Computed values

* amorphous Zr49Si35Hf16 oxide: r2SCAN+rVV10 (remark: a learned potential made the glass) harmonic heat capacity (500 K) 0.556 J/(g K), harmonic heat capacity (600 K) 0.580 J/(g K)
* La$_{0.56}$Al$_{0.44}$O$_x$N$_y$ glass (N/(N+O) = 0.3): r2SCAN+rVV10 (remark: a learned potential made the glass) harmonic heat capacity (500 K) 0.467 J/(g K), harmonic heat capacity (600 K) 0.483 J/(g K)
* amorphous Hf36Al35Zr29 oxynitride with 38% N: r2SCAN+rVV10 (remark: a learned potential made the glass) harmonic heat capacity (100 K) 0.139 J/(g K), harmonic heat capacity (150 K) 0.217 J/(g K), harmonic heat capacity (200 K) 0.281 J/(g K), harmonic heat capacity (250 K) 0.331 J/(g K), harmonic heat capacity (300 K) 0.369 J/(g K), harmonic heat capacity (400 K) 0.418 J/(g K)
* In$_{0.74}$Ga$_{0.26}$O$_{1.5}$ glass: r2SCAN+rVV10 (remark: a learned potential made the glass) harmonic heat capacity (100 K) 0.173 J/(g K), harmonic heat capacity (150 K) 0.250 J/(g K), harmonic heat capacity (200 K) 0.310 J/(g K), harmonic heat capacity (250 K) 0.353 J/(g K), harmonic heat capacity (300 K) 0.384 J/(g K), harmonic heat capacity (400 K) 0.423 J/(g K)
* SiO$_x$N$_y$ glass (N/(N+O) = 0.75): r2SCAN+rVV10 (remark: a learned potential made the glass) harmonic heat capacity (500 K) 0.957 J/(g K), harmonic heat capacity (600 K) 1.03 J/(g K)
* Si$_{0.8}$B$_{0.2}$O$_x$N$_y$ glass (N/(N+O) = 0.26): r2SCAN+rVV10 (remark: a learned potential made the glass; the cells have voids) harmonic heat capacity (100 K) 0.237 J/(g K), harmonic heat capacity (150 K) 0.389 J/(g K), harmonic heat capacity (200 K) 0.523 J/(g K), harmonic heat capacity (250 K) 0.639 J/(g K), harmonic heat capacity (300 K) 0.739 J/(g K), harmonic heat capacity (400 K) 0.895 J/(g K)
* amorphous Si53N30H17 at 2.178 g/cm³: r2SCAN+rVV10 (remark: a learned potential made the glass) harmonic heat capacity (500 K) 1.01 J/(g K), harmonic heat capacity (600 K) 1.07 J/(g K)
* amorphous Fe76B14Co10: r²SCAN (remark: a learned potential made the glass; some cells are partly ordered) harmonic heat capacity (500 K) 0.476 J/(g K), harmonic heat capacity (600 K) 0.483 J/(g K)
* Nb$_{0.83}$Ta$_{0.17}$O$_{2.5}$ glass: r2SCAN+rVV10 (remark: a learned potential made the glass) harmonic heat capacity (500 K) 0.519 J/(g K), harmonic heat capacity (600 K) 0.538 J/(g K)
* amorphous Si87B13 oxynitride with 57% N: r2SCAN+rVV10 (remark: a learned potential made the glass) harmonic heat capacity (100 K) 0.193 J/(g K), harmonic heat capacity (150 K) 0.346 J/(g K), harmonic heat capacity (200 K) 0.486 J/(g K), harmonic heat capacity (250 K) 0.609 J/(g K), harmonic heat capacity (300 K) 0.715 J/(g K), harmonic heat capacity (400 K) 0.877 J/(g K)
* Hf$_{0.69}$Sc$_{0.31}$O$_x$N$_y$ glass (N/(N+O) = 0.23): r2SCAN+rVV10 (remark: a learned potential made the glass) harmonic heat capacity (500 K) 0.364 J/(g K), harmonic heat capacity (600 K) 0.376 J/(g K)
* glassy Cu$_{74}$Y$_{26}$: r²SCAN (remark: a learned potential made the glass) harmonic heat capacity (100 K) 0.255 J/(g K), harmonic heat capacity (150 K) 0.303 J/(g K), harmonic heat capacity (200 K) 0.324 J/(g K), harmonic heat capacity (250 K) 0.335 J/(g K), harmonic heat capacity (300 K) 0.341 J/(g K), harmonic heat capacity (400 K) 0.347 J/(g K)
* Si$_{0.67}$Al$_{0.33}$O$_x$N$_y$ glass (N/(N+O) = 0.39): r2SCAN+rVV10 (remark: a learned potential made the glass) harmonic heat capacity (500 K) 0.978 J/(g K), harmonic heat capacity (600 K) 1.04 J/(g K)
* amorphous Sn80Si12Al8 oxide: r2SCAN+rVV10 (remark: a learned potential made the glass) harmonic heat capacity (100 K) 0.160 J/(g K), harmonic heat capacity (150 K) 0.245 J/(g K), harmonic heat capacity (200 K) 0.313 J/(g K), harmonic heat capacity (250 K) 0.365 J/(g K), harmonic heat capacity (300 K) 0.405 J/(g K), harmonic heat capacity (400 K) 0.458 J/(g K)
* ZnO-Ga$_2$O$_3$-SnO$_2$ glass (20.7 mol% SnO$_2$ and 14.9 mol% Ga$_2$O$_3$, balance ZnO): r2SCAN+rVV10 (remark: a learned potential made the glass) harmonic heat capacity (100 K) 0.207 J/(g K), harmonic heat capacity (150 K) 0.300 J/(g K), harmonic heat capacity (200 K) 0.371 J/(g K), harmonic heat capacity (250 K) 0.423 J/(g K), harmonic heat capacity (300 K) 0.461 J/(g K), harmonic heat capacity (400 K) 0.509 J/(g K)
* Si$_{0.72}$Ca$_{0.28}$O$_x$N$_y$ glass (N/(N+O) = 0.17): r2SCAN+rVV10 (remark: a learned potential made the glass) harmonic heat capacity (500 K) 0.926 J/(g K), harmonic heat capacity (600 K) 0.981 J/(g K)
* Ta$_2$O$_5$-Al$_2$O$_3$ glass (41 mol% Al$_2$O$_3$, balance Ta$_2$O$_5$): r2SCAN+rVV10 (remark: a learned potential made the glass) harmonic heat capacity (100 K) 0.140 J/(g K), harmonic heat capacity (150 K) 0.214 J/(g K), harmonic heat capacity (200 K) 0.274 J/(g K), harmonic heat capacity (250 K) 0.321 J/(g K), harmonic heat capacity (300 K) 0.358 J/(g K), harmonic heat capacity (400 K) 0.408 J/(g K)
* glassy Co$_{59}$Fe$_{31}$B$_{10}$: r²SCAN (remark: a learned potential made the glass) harmonic heat capacity (500 K) 0.449 J/(g K), harmonic heat capacity (600 K) 0.455 J/(g K)
* Ta$_2$O$_5$-MgO glass (43.9 mol% Ta$_2$O$_5$, balance MgO): r2SCAN+rVV10 (remark: a learned potential made the glass) harmonic heat capacity (500 K) 0.425 J/(g K), harmonic heat capacity (600 K) 0.441 J/(g K)
* S$_{58}$Si$_{21}$Se$_{21}$ glass: r2SCAN+rVV10 (remark: a learned potential made the glass) harmonic heat capacity (500 K) 0.570 J/(g K), harmonic heat capacity (600 K) 0.581 J/(g K)
* Sn$_{0.64}$Zn$_{0.36}$O$_{1.64}$ glass: r2SCAN+rVV10 (remark: a learned potential made the glass) harmonic heat capacity (500 K) 0.470 J/(g K), harmonic heat capacity (600 K) 0.485 J/(g K)
* glassy Fe$_{58}$Cr$_{32}$B$_{10}$: r²SCAN (remark: a learned potential made the glass) harmonic heat capacity (100 K) 0.250 J/(g K), harmonic heat capacity (150 K) 0.345 J/(g K), harmonic heat capacity (200 K) 0.396 J/(g K), harmonic heat capacity (250 K) 0.427 J/(g K), harmonic heat capacity (300 K) 0.445 J/(g K), harmonic heat capacity (400 K) 0.466 J/(g K)
* Ta$_2$O$_5$-Nb$_2$O$_5$-SiO$_2$ glass (32.7 mol% Nb$_2$O$_5$ and 18.2 mol% SiO$_2$, balance Ta$_2$O$_5$): r2SCAN+rVV10 (remark: a learned potential made the glass) harmonic heat capacity (100 K) 0.153 J/(g K), harmonic heat capacity (150 K) 0.227 J/(g K), harmonic heat capacity (200 K) 0.284 J/(g K), harmonic heat capacity (250 K) 0.327 J/(g K), harmonic heat capacity (300 K) 0.361 J/(g K), harmonic heat capacity (400 K) 0.405 J/(g K)
* B$_{0.61}$H$_{0.31}$N$_{0.08}$ glass (ρ = 1.175 g/cm³): r2SCAN+rVV10 (remark: a learned potential made the glass) harmonic heat capacity (500 K) 1.99 J/(g K), harmonic heat capacity (600 K) 2.20 J/(g K)
* In$_{0.73}$Zn$_{0.27}$O$_{1.365}$ glass: r2SCAN+rVV10 (remark: a learned potential made the glass) harmonic heat capacity (100 K) 0.180 J/(g K), harmonic heat capacity (150 K) 0.257 J/(g K), harmonic heat capacity (200 K) 0.314 J/(g K), harmonic heat capacity (250 K) 0.355 J/(g K), harmonic heat capacity (300 K) 0.384 J/(g K), harmonic heat capacity (400 K) 0.419 J/(g K)
* ZnO-doped SiO$_2$ glass (5 mol% ZnO): r2SCAN+rVV10 (remark: a learned potential made the glass) harmonic heat capacity (500 K) 0.942 J/(g K), harmonic heat capacity (600 K) 1.01 J/(g K)
* Si$_{0.52}$Al$_{0.48}$O$_x$N$_y$ glass (N/(N+O) = 0.2): r2SCAN+rVV10 (remark: a learned potential made the glass) harmonic heat capacity (500 K) 0.987 J/(g K), harmonic heat capacity (600 K) 1.05 J/(g K)
* Hf$_{0.82}$Sc$_{0.12}$Si$_{0.06}$O$_x$N$_y$ glass (N/(N+O) = 0.3): r2SCAN+rVV10 (remark: a learned potential made the glass) harmonic heat capacity (500 K) 0.330 J/(g K), harmonic heat capacity (600 K) 0.342 J/(g K)
* HfO$_2$-SiO$_2$-Al$_2$O$_3$ glass (23.2 mol% SiO$_2$ and 10.5 mol% Al$_2$O$_3$, balance HfO$_2$): r2SCAN+rVV10 (remark: a learned potential made the glass) harmonic heat capacity (500 K) 0.417 J/(g K), harmonic heat capacity (600 K) 0.436 J/(g K)
* Hf$_{0.64}$Si$_{0.36}$O$_2$ glass: r2SCAN+rVV10 (remark: a learned potential made the glass) harmonic heat capacity (100 K) 0.136 J/(g K), harmonic heat capacity (150 K) 0.204 J/(g K), harmonic heat capacity (200 K) 0.258 J/(g K), harmonic heat capacity (250 K) 0.300 J/(g K), harmonic heat capacity (300 K) 0.333 J/(g K), harmonic heat capacity (400 K) 0.379 J/(g K)
* Nb$_2$O$_5$-doped TeO$_2$ glass (15.6 mol% Nb$_2$O$_5$): r2SCAN+rVV10 (remark: a learned potential made the glass) harmonic heat capacity (100 K) 0.186 J/(g K), harmonic heat capacity (150 K) 0.263 J/(g K), harmonic heat capacity (200 K) 0.321 J/(g K), harmonic heat capacity (250 K) 0.364 J/(g K), harmonic heat capacity (300 K) 0.395 J/(g K), harmonic heat capacity (400 K) 0.436 J/(g K)
* glassy W$_{54}$Pt$_{24}$Co$_{17}$B$_5$: r²SCAN (remark: a learned potential made the glass; some cells are partly ordered) harmonic heat capacity (100 K) 0.108 J/(g K), harmonic heat capacity (150 K) 0.129 J/(g K), harmonic heat capacity (200 K) 0.140 J/(g K), harmonic heat capacity (250 K) 0.146 J/(g K), harmonic heat capacity (300 K) 0.149 J/(g K), harmonic heat capacity (400 K) 0.153 J/(g K)